Calculated properties

At the optB88-vdW//r2SCAN+rVV10 level, the reaction AcOH → C2H3O* + O* + H* (in which further bonds part too; AcOH = acetic acid) on bare Mo(110) (1.12 nm² cell) (remark: r2SCAN+rVV10 missed its lab check on barriers) shows a transition-state energy relative to the separated reactants of -1.19 eV.

According to DD-RSH-CAM, Cd on Ga's site in ZnInGaO4 [R3m] (remark: a lower state may be missing; this method missed its lab check on levels) has a ZPL position for electron capture by a center of charge 0 of 2.47 eV, a reorganization energy for electron capture by the q = 0 defect of 1.15 eV, a mean phonon energy ħω for electron capture at q = 0 of 45 meV, a lower-bound Huang-Rhys factor for capture of an electron by the defect with charge 0 of 25.5, a classical CC-diagram barrier to nonradiative electron trapping by a defect of charge 0 of 0.38 eV and a vertical emission energy for radiative electron capture by the 0 state of 1.32 eV.

According to ωB97M-V//PBE0-D3(BJ), the gas-phase reaction AsH2I → AsH2 + I has an enthalpy of bond dissociation at 298 K of 187.9 kJ mol⁻¹, a G(products) − G(reactants) at 298 K and 1 bar of 153 kJ mol⁻¹, a G(products) − G(reactants) at 500 K and 1 bar of 129 kJ mol⁻¹ and a G(products) − G(reactants) at 700 K and 1 bar of 105 kJ mol⁻¹.

At the r2SCAN+rVV10 level, tetrakis(dimethylamido)hafnium adsorbed on a full inhibitor layer of 1,2,4-triazole (bound by triazole + OH* → C2H2N3* + H2O; 4.2 per nm²), less one molecule per cell, on a-HfO2 slab with 6.7 surface OH per nm² (cell footprint 1.19 nm²) (remark: one patch of a glass that a learned potential made) shows a shortest distance from the molecule's Hf to an inhibitor's N of 2.44 Å, a Hf height of the precursor above the pristine layer's top heavy atom of 1.7 Å and a net molecular charge in the adsorbed state (Bader partitioning) of 0.00 e.

At the PBEsol + Landauer transport level, the Σ57 (558)[1-10] symmetric tilt grain boundary in bcc W (remark: the same calculation in r2SCAN missed its lab check) shows an ASR (area-specific resistance) of 1.09 fΩ m², an average electron reflection coefficient of 50.2 % and a specific Landauer conductance (per unit area) of 0.4591 ×10¹⁵ S/m².

According to scalar-relativistic r2SCAN, a pair of neutral Na and Ta atoms in vacuum (spin treatment: unrestricted, state: lowest found) has a ⟨S²⟩ at 2 Å of 6.13, a ⟨S²⟩ at 2.2 Å of 6.07, a ⟨S²⟩ at 2.4 Å of 6.07 and a ⟨S²⟩ at 2.6 Å of 6.06.

According to B2GP-PLYP-D3(BJ)//ωB97X-D3(BJ), the polar dissociation of an isolated CF2Cl molecule to CF2⁺ and Cl⁻ by electron impact (remark: not checked against measurements) has a thermochemical threshold at 0 K of 9.83 eV.

At the r2SCAN-D4//ωB97X-D3(BJ) level, the Zr(NH2)3 + Cl channel of gas-phase ZrCl(NH2)3 dissociation (remark: not checked against measurements) shows a bond strength (BDE, 0 K) of 5.21 eV.